{"compound": "gas-phase dissociative ionization e⁻ + InEt3 → InEt2⁺ + C2H5 + 2 e⁻", "method": "r²SCAN-D4//ωB97X-D3(BJ)", "remark": "not checked against measurements", "thermodynamic energy threshold E_thr at 0 K [eV]": 7.85}
{"compound": "regular C-C bond with added O near the interface of SiO2 on the polar faces of 4H-SiC (model 4)", "system": "Si-face (0001) 4H-SiC under study at interface 1 with SiO₂, defect depth 1.1 Å in the 4H-SiC", "method": "HISS", "remark": "one site in one model; the defect moves or rebonds away from this site; the passivant doesn't stay bonded at the defect; includes a wider rearrangement of the stack; not checked against measurements", "O binding energy at fixed charge state q = +2 (free-atom reference, positive = bound) [eV]": 5.94, "O binding energy at fixed charge state q = +1 (free-atom reference, positive = bound) [eV]": 6.01, "BE vs. free O atom (EF at 4H-SiC VB edge, positive = bound) [eV]": 5.94}
{"compound": "H₃PO₄-promoted aqueous-phase hydrolysis of the Si-O linkage in the SiF₃-OSi(OH)₃ cluster representing SiO₂", "system": "3 additional explicit water molecules, 1 M etchant, associative mechanism", "method": "LC-ωPBE-D3(BJ)/SMD//B3LYP-D4", "remark": "this method missed its lab check; the change with temperature is unreliable", "log10 of the Eyring rate constant per bond (s⁻¹) at 80 °C and 1 M etchant": 5.0, "log10 of the Eyring rate constant per bond (s⁻¹) at 160 °C and 1 M etchant": 4.3}
{"compound": "amorphous multicomponent oxide with In, Ga and Zn cations in a mole ratio of 10:1:1", "system": "In atom (neighbours O at 2.08, 2.12, 2.15, 2.18 and 2.33 Å; nearest metal Zn at 3.05 Å), defect-free quenched configuration #1", "method": "r²SCAN", "remark": "not checked against measurements; a learned potential made the glass", "initial-state In 1s binding energy relative to the average for indium in the defect-free film [eV]": 0.33}
{"compound": "O-precovered Ru(0001) (0.25 ML, hcp sites, 2×2)", "system": "F atom (in FN; bonded to N) of reacted NF3 (split into FN (on Ru) and 2 × F (on Ru)), areal coverage of 0.99 per square nanometer", "method": "RPBE ΔSCF on r²SCAN+rVV10 geometries", "remark": "its lab check passed, but had no case like this; other products may be lower", "Fermi-referenced F 1s XPS binding energy calibrated to a single measured peak [eV]": 684.22}
{"compound": "glassy Ga₂O₃", "system": "Ga atom (neighbours O at 1.89 and 1.92 Å; H at 1.58 Å; nearest metal Ga at 3.03 Å; 1.2 Å from the defect) with the most spin in its sphere at an O vacancy holding one H (charge 0; as H on metal; the missing O was bonded to 2 Ga; nearest metals Ga at 1.2 Å, Ga at 2.2 Å, Ga at 3.2 Å, Ga at 3.5 Å and Ga at 3.5 Å)", "method": "r²SCAN", "remark": "not checked against measurements; a learned potential made the glass; this method's Ga and In couplings were 30 to 70% too small in two measured radicals; the isotropic part lacks core polarization; this form is never the stable one in HSE06", "isotropic hyperfine coupling a_iso of gallium-69 [MHz]": 1499, "⁶⁹Ga principal hyperfine coupling (smallest in magnitude) [MHz]": 1396, "principal value of A(⁶⁹Ga) with the second-largest magnitude [MHz]": 1403, "⁶⁹Ga hyperfine principal value (largest in magnitude) [MHz]": 1698}
{"compound": "wet-etch reaction in which aqueous NH₂O⁻ breaks the Si-Si bond of silicon modeled as a Si(SiH₃)(OH)₂-SiH₃ cluster", "system": "3 additional explicit water molecules, 1 M etchant, associative mechanism", "method": "PBE0-D3(BJ)/SMD//B3LYP-D4", "remark": "this method missed its lab check", "relative Gibbs energy of the post-reaction complex (25 °C, separated reactants as zero) [kJ mol⁻¹]": -96.8}
{"compound": "gaseous Ta(OMe)4", "system": "name: tetramethoxotantalum", "method": "r²SCAN-D4//ωB97X-D3(BJ)", "remark": "not checked against measurements", "first vertical ionization energy [eV]": 6.41, "IP_ad [eV]": 4.51, "vertical electron affinity (VEA) [eV]": 0.20, "adiabatic electron affinity [eV]": 0.53, "E(neutral) − E(anion) at the anion's equilibrium geometry [eV]": 0.90}